DFT results

When In3Al4N7 (Imm2) is calculated with HSE06, the calculated widest band gap in the vicinity of the Fermi level is 1.948 eV and the calculated highest occupied to lowest unoccupied eigenvalue gap is 1.948 eV.
When a neutral Co vacancy (next to 6 Ag and 6 Co) in Co2Ag2Cu (R3m) (35-atom cell) is calculated with r2SCAN, the density of states within about 0.4 eV of the Fermi energy is 0.497 states/eV per atom, the spin polarisation of the electronic states near the Fermi level is -47.18 %, the net spin magnetic moment per cell is 24.69 μB and the max. atomic spin moment ms is 2.019 μB.
When a (1 0 0)-oriented surface of CaCo2PSi (I4mm, #107) (3.8 Å film) is calculated with r2SCAN, the density of states within about 0.2 eV of the Fermi energy is 0.675 states/eV per atom.
When a (0 0 1)-oriented surface of AuCu2Pd2 (C2/m, #12) (4.3 Å film) is calculated with PBEsol, the specific surface energy is 2.0 J/m2.
When a neutral missing Zr atom (v_Zr) (site 2 of 2) in Pd4Sb4Zr3 (I-42m, #121) (33-atom cell, from the pure elements) is calculated with r2SCAN+SOC (remark: doubtful: it includes the strain energy of another functional's geometry), the defect formation energy is 3.9 eV.
When a (1 1 0)-oriented surface of ordered Ta0.6Nb0.4W (P2/m, #10) (7.1 Å film) is calculated with MACE-MPA-0 (machine-learned potential), the specific surface energy is 3.1 J/m2.
When a (1 0 0)-oriented surface of IrSeSn (P2_1/c, #14) (11.8 Å film) is calculated with LDA, the ionization potential is 4.4 eV.
We ran r2SCAN on neutral antisite Ti on the Zr sublattice (Ti_Zr) in a sheet of ordered Zr0.5Ti0.5I2 (36-atom cell, from the pure elements) and found that its defect formation energy is 0.7 eV.